{"formula": "(001) monoclinic BaLa2ZrO6 surface", "sg": "No. 14", "case": "9.0 Å thick", "xc": "HSE06@PBE", "ionization potential [eV]": 5.4}